First-principles data

At the r²SCAN level, BaSrPb2Se4 (P2/m) shows a bulk modulus of 46 GPa. According to rev-vdW-DF2, TeSbCl (P3m1) has a bulk modulus of 25 GPa.